First-principles data

When BaPd4O8 (space group No. 166) is calculated with SevenNet-l3i5 (machine-learned potential), the lowest optical phonon at the zone centre (negative if imaginary) is 60.34 cm⁻¹. We ran DFT (r2SCAN) on La3NbO7 (space group No. 63) and found that its lowest optical phonon at the zone centre (negative if imaginary) is -51.28 cm⁻¹, its mean electronic relative permittivity is 4.678 and its long-wavelength refractive index (mean over directions) is 2.163. When Ta3CaN (space group No. 63) is calculated with DFT-PBEsol, the lowest optical phonon at the zone centre (negative if imaginary) is 46.06 cm⁻¹. When Zr2As2Te (space group Immm) is calculated with PET-OMat-S (machine-learned potential), the lowest optical phonon at the zone centre (negative if imaginary) is 46.86 cm⁻¹. We ran PET-OMat-S (machine-learned potential) on V8Cr (space group No. 139) and found that its lowest optical phonon at the zone centre (negative if imaginary) is 146.0 cm⁻¹. When AgIn4 (space group No. 166) is calculated with DFT-PBEsol, the lowest optical phonon at the zone centre (negative if imaginary) is 17.54 cm⁻¹. We ran MACE-MPA-0 (machine-learned potential) on URh5Al2 (space group I4/mmm) and found that its lowest optical phonon at the zone centre (negative if imaginary) is 77.74 cm⁻¹. When SiSn (space group F-43m) (+0.75% biaxial strain in the (111) plane) is calculated with GFN1-xTB (tight binding), the lowest optical phonon at the zone centre (negative if imaginary) is 355.9 cm⁻¹. When BaMg2Si2O7 (space group No. 15) (uniaxial strain ∥ [100]: +1%) is calculated with DFT (r2SCAN), the lowest optical phonon at the zone centre (negative if imaginary) is 55.01 cm⁻¹, the mean electronic relative permittivity is 2.736 and the long-wavelength refractive index (mean over directions) is 1.654. When Pb4ZnSe4Te (space group P3m1) is calculated with PET-OMAD-S (machine-learned potential), the lowest optical phonon at the zone centre (negative if imaginary) is 22.11 cm⁻¹. We ran DFT-PBEsol on TiPd3Au2 (space group Cmmm) and found that its lowest optical phonon at the zone centre (negative if imaginary) is 88.76 cm⁻¹. We ran DFT (LDA) on Fe3TlCd2 (space group No. 123) and found that its lowest optical phonon at the zone centre (negative if imaginary) is 58.40 cm⁻¹. When Y4AsP2Se (space group No. 10) is calculated with PET-MAD-S 1.6 (machine-learned potential), the lowest optical phonon at the zone centre (negative if imaginary) is 91.19 cm⁻¹. When SrCdCr2O8 (space group No. 119) is calculated with DFT-PBEsol, the lowest optical phonon at the zone centre (negative if imaginary) is -59.50 cm⁻¹. We ran hybrid DFT (HSE06) on VMo6Cr (space group Cmmm) and found that its lowest optical phonon at the zone centre (negative if imaginary) is 153.2 cm⁻¹. When sudovikovite (platinum(IV) selenide) (+0.75% biaxial strain parallel to (0001)) is calculated with DFT (LDA), the lowest optical phonon at the zone centre (negative if imaginary) is 162.2 cm⁻¹. When K2Li2HfTe4 (space group No. 12) is calculated with DFT-PBEsol, the lowest optical phonon at the zone centre (negative if imaginary) is 41.41 cm⁻¹. We ran DFT-PBEsol on Heusler MnPd2Sb (space group Fm-3m) and found that its lowest optical phonon at the zone centre (negative if imaginary) is 99.13 cm⁻¹. When K2TaNbO6 (space group P4/mmm) is calculated with DFT-PBEsol, the lowest optical phonon at the zone centre (negative if imaginary) is -173.7 cm⁻¹, the mean electronic relative permittivity is 5.938, the long-wavelength refractive index (mean over directions) is 2.437 and the birefringence (extraordinary less ordinary index) is -0.005. In experiments on KTa0.5Nb0.5O3 (alloy), the refractive index is 2.275 (film, at 488 nm). We ran SevenNet-0 (machine-learned potential) on TiMoIr4Ag2 (space group No. 115) and found that its lowest optical phonon at the zone centre (negative if imaginary) is 54.53 cm⁻¹. We ran MACE-MPA-0 (machine-learned potential) on Ir8FeCo (space group No. 65) and found that its lowest optical phonon at the zone centre (negative if imaginary) is 86.27 cm⁻¹. We ran PET-OMat-S (machine-learned potential) on Zn3HfSe2Br6 (space group No. 14) and found that its lowest optical phonon at the zone centre (negative if imaginary) is -37.99 cm⁻¹. We ran DFT-PBEsol on LiZrPtIn (space group No. 129) and found that its lowest optical phonon at the zone centre (negative if imaginary) is 54.55 cm⁻¹. We ran SevenNet-0 (machine-learned potential) on Ag6TeO6 (space group R-3) (remark: doubtful: it relaxed to a cell whose proportions differ from the given one's by over 8%) and found that its lowest optical phonon at the zone centre (negative if imaginary) is 38.25 cm⁻¹.